Calculated properties

Within HISS, an As vacancy defect (VAs) in cubic aluminium arsenide (M_tot = 0 μ_B at q = +1, M_tot = 1 μ_B at q = 0) (remark: one charge is never the lowest (negative U); such values missed their lab check) is found to have a vertical emission energy for radiative capture of an electron by the defect in charge state +1 of 0.20 eV, an E_abs for electron photoemission to the conduction band from q = 0 (vertical) of 1.35 eV, a photon energy of vertical emission on hole capture at charge 0, if radiative of 1.02 eV and a vertical photoionisation energy for hole release from charge state +1 of 2.17 eV. Within DFT (PBEsol), disorder due to antisite defects in Al2La (space group Fd-3m) (degree of long-range order η = 0.01, 1 for perfect order, 0 for a random alloy) (remark: the lattice partly rebuilt itself on relaxing; a cell changed shape, which a film might not allow; not fully relaxed) is found to have a volumetric mass density of 4.51 g/cm³ and a ΔV/V0 vs. the defect-free crystal with equal site count (uncertainty ≥ 0.5 percentage points) of 8.5 %. gaseous VCpF (name: (cyclopentadienyl)fluorovanadium) was studied in binary-encounter-Bethe (BEB) theory on G0W0 levels//ωB97X-D3(BJ) (remark: not checked against measurements), where its total cross section for ionization by electron impact at 50 eV equals 15.4 Å², its total cross section for ionization by electron impact at 70 eV equals 16.6 Å², its total cross section for ionization by electron impact at 100 eV equals 16.5 Å², its total cross section for ionization by electron impact at 200 eV equals 13.6 Å², its total cross section for ionization by electron impact at 500 eV equals 8.25 Å² and its total cross section for ionization by electron impact at 1000 eV equals 5.08 Å². Within r²SCAN+rVV10//rev-vdW-DF2, the reaction AlH(CH3)2* → Al(CH3)2* + H* on Al/Ni-terminated NiAl(110) precovered with 7.5 Cl per nm² (0.94 nm² cell) (remark: the same calculation in rev-vdW-DF2 missed its lab check on clean surfaces' barriers; the layer rearranges into a higher form than its reference, and a lower one may exist; the saddle has no imaginary mode on a rigid slab; the saddle is mainly another motion than the bond's breaking) is found to have an intrinsic activation energy of the surface step, from the adsorbed reactant of 0.14 eV and a reverse Ea relative to isolated adsorbed products of 0.37 eV. Within DD-PBE0 on HSE06 geometries, a complex of a Na-for-Zn substitution and a Cu-for-Zn substitution (NaZn–CuZn) in wurtzite zinc monoxide (space group P63mc) (charge -1, spin 1/2, about Cs symmetry, nucleus: Cu with 4 O at 1.86 to 2.00 Å, part of the defect and with the most spin) (remark: transition-metal guests' couplings missed their lab check; much of the isotropic part may be the PAW potential's error; the orbital term is left out, and may be large) is found to have a ⁶³Cu isotropic hyperfine constant of -193 MHz. O interstitial (O_i) near the interface, o-Hf0.5Zr0.5O2(100) on a-SiO2 (1.0 Å deep in the amorphous SiO2 measured from interface #2, number of bonds: 1 to O for charge +2 e, 1 to Hf and 1 to Si for charge -2 e) was studied in DFT (r2SCAN) (remark: one site in one model; a metastable level in HSE06; includes a wider rearrangement of the stack; the same calculation in HSE06 missed its lab check), where its CTL (+1/0) relative to the o-Hf0.5Zr0.5O2 VBM equals 2.01 eV. AlF adsorbed on the ZrAl3(110) surface, D0₂₃ structure, Al-terminated was studied in detailed balance with unit sticking on r²SCAN+rVV10//rev-vdW-DF2 (remark: the same calculation in rev-vdW-DF2 missed its lab check on binding energies), where its log10(k_des/s⁻¹) at 200 °C equals -6.7, its log10(k_des/s⁻¹) at 300 °C equals -2.9 and its log10(k_des/s⁻¹) at 400 °C equals -0.2. P on Si's site next to Y on Zr's site in ZrSiO4 (space group I41/amd) (charge +1, spin 1/2, about Cs symmetry, nucleus: O with 1 Si at 1.59 Å, 1 Zr at 2.14 Å and 1 Y at 2.35 Å, 2.52 Å from the atom with the most spin) was studied in r²SCAN on HSE06 geometries (remark: in a test radical the isotropic part was over 25% off the all-electron value), where its Fermi contact hyperfine coupling a_iso of ¹⁷O equals -3.28 MHz and its ¹⁷O anisotropic hfi parameter (A∥ − a)/2 equals -6.64 MHz. a 3-atom antimony cluster on oxygen-covered Ru(0001) (1/4 monolayer, hcp hollows, 2×2) (minimum-energy configuration found, non-reacted with the surface) was studied in RPBE (remark: the same calculation in r2SCAN+rVV10 missed its lab check), where its energy released per atom when isolated adatoms aggregate into the cluster (positive if exothermic) equals -0.10 eV and its Eb = (E_slab + n E_atom − E_cluster/slab)/n equals 3.22 eV. a Si dangling bond back-bonded to two C and one O near the SiO2/3C-SiC(001) interface (0.8 Å into the 3C-SiC from interface 1, total charge 0, reaction: Si• + H2 → Si-H + H) was studied in hybrid DFT (HSE06) (remark: one path at one site in one model; may include a change elsewhere in the stack; this method missed its lab check), where its relative energy of the transition state (zero: separated neutral dangling bond and H2 gas molecule) equals 1.54 eV and its total-energy change from separated reactants to separated products equals 1.10 eV. Within hybrid DFT (HSE06), a complex of a Mg-for-Si substitution and a Ga-for-Si substitution (MgSi–GaSi) in alpha-quartz silicon(IV) oxide (space group P3221) (charge 0, spin 1/2, about C1 symmetry, nucleus: Ga with 4 O at 1.74 to 2.21 Å, part of the defect, 3.55 Å from the atom with the most spin) (remark: the isotropic part lacks core polarization) is found to have an isotropic hyperfine parameter a(⁶⁹Ga) of -0.47 MHz and a dipolar hyperfine coupling T(⁶⁹Ga) (A∥ = A_iso + 2T) of 0.33 MHz. outward diffusion of O at the Si/Ti-terminated C54-TiSi2(131) surface (axes a < b < c, the most weakly bound atom of an adsorbed layer of 9.5 O atoms/nm² (7 per cell), with the others left on the surface, from its most stable site up to 2.15 Å deep to that on the surface) was studied in rev-vdW-DF2 (remark: not checked against measurements), where its overall electronic energy barrier (w/o ZPVE) equals 0.75 eV, its zero-point energy correction to the barrier equals -0.03 eV and its rate prefactor ν at 300 °C equals 8.2e+12 s⁻¹. Within detailed balance with unit sticking on r²SCAN+rVV10//rev-vdW-DF2, a SiH3Br surface species on ScSi(010) with Sc and Si in the topmost layer (axis lengths c < a < b) (remark: the same calculation in rev-vdW-DF2 missed its lab check on binding energies; some starts fell apart, so it may be short-lived) is found to have a log10(k_des/s⁻¹) at 200 °C of -2.6, a log10(k_des/s⁻¹) at 300 °C of 0.7 and a log10(k_des/s⁻¹) at 400 °C of 2.9. Within DFT (r2SCAN), a Ga atom (bonded to 5 O; 3.89 Å from the defect) at an O vacancy (charge +2; the missing O was bonded to 2 Ga and 1 Zn; nearest metals Ga at 1.9 Å, Zn at 2.3 Å, Ga at 2.6 Å, Zn at 3.2 Å and Zn at 3.2 Å) in amorphous oxide with a metal composition of In:Ga:Zn = 1:2:1 (remark: such values missed their lab check; a learned potential made the glass) is found to have a C_Q (e²qQ/h) of ⁷¹Ga of 11.7 MHz and an asymmetry ηQ of the quadrupole coupling tensor of 0.73. Within ωB97M-V/SMD//B3LYP-D4, the Si-O bond-breaking step in wet etching of low-k SiCOH (modeled by the Si(CH3)(OH)2-OSi(OH)3 cluster) by aqueous H2F3⁻ (3 additional explicit H₂O, etchant at 1 mol L⁻¹, associative reaction path) (remark: this method missed its lab check) is found to have an electronic energy of the reactant complex relative to the isolated reactants of -78.3 kJ/mol, a TS1 electronic energy relative to infinitely separated reactants (Si-F bond forming, 2 H transfers) of -16.2 kJ/mol, an electronic energy of the first intermediate (adduct) relative to the separated reactants of -34.8 kJ/mol, an electronic energy of the hydrogen-transfer transition state (TS2) referenced to the infinitely separated reactants of -44.9 kJ/mol, an Eel(INT2, adduct) − Eel(separated reactants) of -44.8 kJ/mol and a relative electronic energy of TS3 (Si-O scission, separated reactants set to zero) of -40.1 kJ/mol. The band of the symmetric Ga-C stretch of CH2 bonded to C and Ga (2 modes per cell) at the reacting site after the step O-H* + GaEt3 → O-GaEt2* + C2H6 on OH-covered monoclinic HfO2(-111) (2.3 terminal OH nm⁻², 2.3 bridging OH nm⁻²) (1.3 nm² per periodic cell) was studied in r²SCAN+rVV10 (remark: the product may have lower forms; less sure, as it couples to atoms that were held), where its portion of the band attributable to the stated motion equals 41 %.